| crystal | space group | case | functional | remark | result | measured |
|---|---|---|---|---|---|---|
| Mg4P2Se | P4/mmm | - | DFT-PBEsol | - | density of states within about 0.4 eV of the Fermi level 0.383 states/eV per atom | - |
| C54 titanium disilicide | - | under +2.4% of biaxial strain in the (001) plane | AM05 | - | density of states within about 0.4 eV of the Fermi level 0.366 states/eV per atom | - |
| Pd₃In₂PCl | R3m, No. 160 | neutral v_{Cl}, 28-atom cell | DFT-PBE | - | density of states within about 0.4 eV of the Fermi level 0.437 states/eV per atom | - |
| MoVSSe₃ | P3m1, No. 156 | P_{Se} (site 1 of 3), under -1% of biaxial strain in the (0001) plane, 8.33% P | rev-vdW-DF2 | - | density of states within about 0.4 eV of the Fermi level 0.498 states/eV per atom; spin polarisation near the Fermi level -16.84 %; net spin moment of the cell 2.972 μB; largest spin moment on one atom 0.710 μB | - |
| NiS (nickel(II) sulfide) | R3̄m, No. 166 | - | PW91 | - | density of states within about 0.4 eV of the Fermi level 0.673 states/eV per atom; largest spin moment on one atom 0.449 μB | NiS (B8 (NiAs type), P63/mmc): ordered moment 1.5 μB (for Ni, at 0 K) |
| Sn₂Si₅C₅ | Cm, No. 8 | - | optB88-vdW | - | density of states within about 0.4 eV of the Fermi level 0.190 states/eV per atom | - |
| ZrTaC₂ | P4/mmm, No. 123 | - | LAK | doubtful | density of states within about 0.4 eV of the Fermi level 0.262 states/eV per atom | - |
| FePd (iron palladium) | R3̄m, No. 166 | Ag_{Pd}, 25% Ag | DFT-PBEsol | - | density of states within about 0.4 eV of the Fermi level 0.926 states/eV per atom; spin polarisation near the Fermi level -67.93 %; net spin moment of the cell 12.51 μB; largest spin moment on one atom 2.971 μB | - |
| Hf₂Zr₂TiN₅ | R3m, No. 160 | - | DFT-PBE | - | density of states within about 0.4 eV of the Fermi level 0.327 states/eV per atom | - |
| Pt₂Te₃ | C2/m, No. 12 | neutral Te_{Pt} (next to 3 Pt and 3 Te), 30-atom cell | PBE+D3(BJ) | - | density of states within about 0.4 eV of the Fermi level 0.403 states/eV per atom | - |
| NbWSSe₃ | Pmm2, No. 25 | neutral v_{W} (next to 2 S and 4 Se), 24-atom cell | rVV10 | - | density of states within about 0.4 eV of the Fermi level 0.520 states/eV per atom | - |
| NbWS₃Se | - | Cl_{Se} in a sheet, 25% Cl | DFT-r2SCAN | - | density of states within about 0.4 eV of the Fermi level 0.381 states/eV per atom | - |